[HSE06+D3] åkermanite (dicalcium magnesium disilicate): electronic permittivity = 2.67
[HSE] LiFePO4 (lithium ferrophosphate) (Pnma, #62), at the r2SCAN+D4 geometry (remark: on the structure from r²SCAN+D4): electronic permittivity = 2.94